Computed values

With r2SCAN meta-GGA, we obtain for a Zn atom (bonded to 5 O; 3.75 Å from the defect) at an O vacancy (charge 0; the missing O was bonded to 1 In, 1 Ga and 2 Zn; nearest metals Ga at 1.7 Å, Zn at 2.0 Å, In at 2.4 Å, Zn at 2.5 Å and Ga at 3.2 Å) in amorphous In-Ga-Zn-O (In:Ga:Zn = 3:2:1) (remark: not checked against measurements; a learned potential made the glass; with the core hole its sign may differ) an initial-state Zn 1s binding-energy shift (relative to its element's mean in the defect-free film) of -0.04 eV and an initial-state Zn 1s binding-energy shift (relative to the same atom without the defect) of 0.01 eV.
With r2SCAN meta-GGA, we obtain for a Zn atom (bonded to 4 O and 1 H; to 4 O without the defect; 1.78 Å from the defect) at interstitial H (charge -1; as H on metal; nearest metals Zn at 1.8 Å, Zn at 1.8 Å, Zn at 2.6 Å, Zn at 2.8 Å and Zn at 2.8 Å) in a-Ga-Zn-O (cation ratio Ga:Zn = 1:5) (remark: not checked against measurements; a learned potential made the glass; usually not the lowest form at this charge; without the cell's charged background, about 0.2 eV higher per unit of positive charge; with the core hole its sign may differ) an initial-state Zn 1s binding-energy shift (relative to its element's mean in the defect-free film) of -0.08 eV and an initial-state Zn 1s binding-energy shift (relative to the same atom without the defect) of -0.08 eV.
Calculations on a Zn atom (bonded to 4 O; 1.84 Å from the defect) at an O vacancy (charge +2; the missing O was bonded to 1 Ga and 2 Zn; nearest metals Zn at 1.8 Å, Ga at 1.9 Å, Zn at 2.2 Å, Ga at 3.1 Å and Zn at 3.4 Å) in a-Ga-Zn-O (cation ratio Ga:Zn = 1:2) with r2SCAN meta-GGA (remark: not checked against measurements; a learned potential made the glass; includes a lasting rearrangement of the glass; without the cell's charged background, about 0.2 eV higher per unit of positive charge; with the core hole its sign may differ) yield an initial-state Zn 1s binding-energy shift (relative to its element's mean in the defect-free film) of 0.42 eV and an initial-state Zn 1s binding-energy shift (relative to the same atom without the defect) of 0.25 eV.
With r2SCAN meta-GGA, we obtain for a Zn atom (bonded to 4 O; 2.79 Å from the defect) at an O vacancy holding one H (charge -1; as H on metal; the missing O was bonded to 1 In and 2 Ga; nearest metals In at 1.8 Å, Ga at 1.8 Å, Ga at 2.4 Å, Zn at 2.8 Å and In at 2.9 Å) in amorphous In-Ga-Zn-O (In:Ga:Zn = 2:3:1) (remark: not checked against measurements; a learned potential made the glass; metals trap two of the electrons, and in HSE06 such forms are almost never as stable as charge +1; without the cell's charged background, about 0.2 eV higher per unit of positive charge; with the core hole its sign may differ) an initial-state Zn 1s binding-energy shift (relative to its element's mean in the defect-free film) of 0.26 eV and an initial-state Zn 1s binding-energy shift (relative to the same atom without the defect) of 0.12 eV.
Calculations on a Zn atom (bonded to 4 O; 2.32 Å from the defect) at interstitial H (charge +1; as a hydroxyl; nearest metals Zn at 2.3 Å, Zn at 2.4 Å, In at 2.6 Å, In at 2.8 Å and In at 2.9 Å) in a-In-Zn-O (cation ratio In:Zn = 1:3) with r2SCAN meta-GGA (remark: not checked against measurements; a learned potential made the glass; without the cell's charged background, about 0.2 eV higher per unit of positive charge; with the core hole its sign may differ) yield an initial-state Zn 1s binding-energy shift (relative to its element's mean in the defect-free film) of -0.18 eV and an initial-state Zn 1s binding-energy shift (relative to the same atom without the defect) of 0.29 eV.
Calculations on a Zn atom (bonded to 4 O; 3.00 Å from the defect) at an O vacancy with one H 2.2 Å away (charge -1; as H on metal; the missing O was bonded to 1 In and 2 Ga; the metals nearest to the vacant site are Ga at 1.0 Å, Ga at 1.8 Å, In at 2.7 Å, In at 3.0 Å and Zn at 3.4 Å) in amorphous In-Ga-Zn oxide (In:Ga:Zn = 2:1:1) with r2SCAN meta-GGA (remark: not checked against measurements; a learned potential made the glass; metals trap two of the electrons, and in HSE06 such forms are almost never as stable as charge +1; without the cell's charged background, about 0.2 eV higher per unit of positive charge; with the core hole its sign may differ) yield an initial-state Zn 1s binding-energy shift (relative to its element's mean in the defect-free film) of -0.17 eV and an initial-state Zn 1s binding-energy shift (relative to the same atom without the defect) of 0.12 eV.
With r2SCAN meta-GGA, we obtain for a Zn atom (bonded to 4 O; 3.87 Å from the defect) at interstitial H (charge -1; as a hydroxyl; nearest metals Ga at 2.5 Å, Zn at 2.5 Å, In at 3.0 Å, In at 3.0 Å and Ga at 3.0 Å) in amorphous In-Ga-Zn-O (In:Ga:Zn = 1:3:6) (remark: not checked against measurements; a learned potential made the glass; it may ionize in a larger cell; metals trap two of the electrons, and in HSE06 such forms are almost never as stable as charge +1; without the cell's charged background, about 0.2 eV higher per unit of positive charge; with the core hole its sign may differ) an initial-state Zn 1s binding-energy shift (relative to its element's mean in the defect-free film) of 0.08 eV and an initial-state Zn 1s binding-energy shift (relative to the same atom without the defect) of 0.00 eV.
Calculations on a Zn atom (bonded to 5 O; 3.36 Å from the defect) at an O vacancy holding one H (charge +1; as H on metal; the missing O was bonded to 1 In, 1 Ga and 1 Zn; nearest metals Ga at 1.7 Å, Zn at 1.8 Å, In at 2.3 Å, Zn at 3.4 Å and In at 3.5 Å) in amorphous In-Ga-Zn-O (In:Ga:Zn = 5:1:3) with r2SCAN meta-GGA (remark: not checked against measurements; a learned potential made the glass; without the cell's charged background, about 0.2 eV higher per unit of positive charge; with the core hole its sign may differ) yield an initial-state Zn 1s binding-energy shift (relative to its element's mean in the defect-free film) of -0.06 eV and an initial-state Zn 1s binding-energy shift (relative to the same atom without the defect) of -0.02 eV.